According to PBE0@PBE, an AgAlSSe(010) slab (Cc) (8.3 Å film) has a calculated VBM–CBM gap of 3.49 eV.
At the rev-vdW-DF2 level, ordered WSe0.5Te1.5 (Pm) shows a density of states within about 0.4 eV of the Fermi energy of 0.276 states/eV per atom.
According to PBEsol, the vanadium molybdenum nitride VMo3N4 (P63/mmc) has a density of states within about 0.4 eV of the Fermi energy of 0.482 states/eV per atom.
At the PBEsol level, the gallium phosphide GaP (R-3m) (under +0.75% of biaxial strain in the (0001) plane) shows an a-axis length of 3.856 Å and a c lattice constant of 19.02 Å.
At the PBEsol level, neutral interstitial H in rock-salt HfN (Fm-3m) (32-atom cell, N-rich) shows an E_form of 1.39 eV.
According to WC, a neutral vacant Pt site in potassium platinum chloride K2PtCl4 (P4/mmm) (28-atom cell) has a calculated HOMO-LUMO energy gap ΔE_HL of 0.000 eV.
According to PBE+D3(BJ), TaNbS2Se2 (C2/m) has a cell volume per atom of 20.4 A^3/atom.
At the PBE level, a Mg-for-Ga substitution in ScInGaAlS6 (R3) (1 in 4) (remark: doubtful) shows a total spin moment m_s of the cell of 0.475 μB and a maximum local spin moment of 0.024 μB.
At the PET-OMAD-S (machine-learned potential) level, the scandium indium gallium nitride ScIn3Ga2N6 (Cm) shows an arithmetic mean of the Voigt and Reuss shear moduli of 57.28 GPa, a VRH Young's modulus of 151.8 GPa and a highest phonon frequency at q = 0 for the cell used in the calculation of 629.8 1/cm.
According to r2SCAN, a Si-for-As substitution in Ga4P2AsSb (Amm2) (1 in 4) has an a-axis length of 3.993 Å, a unit cell dimension b of 7.962 Å, a c lattice constant of 11.48 Å, a mean distance between the dopant and its 4 nearest neighbours of 2.418 Å and a change in cell volume per atom of -0.337 %.
According to r2SCAN, a MgZn4S4Se(11-20) slab (R3m) (5.8 Å film) has an average nearest-neighbor distance of 2.300 Å, a film thickness t from the outermost nuclear positions of 4.345 Å and a shortest interatomic distance of 2.243 Å.
At the HSE06 level, a nanosheet of Al5In3Ga4Te2Se10 (remark: doubtful: it includes the strain energy of another functional's geometry) shows an alloy formation energy referenced to the corresponding In4Ga2TeSe5 and Al4Ga2TeSe5 sheets of 0.678 meV/atom.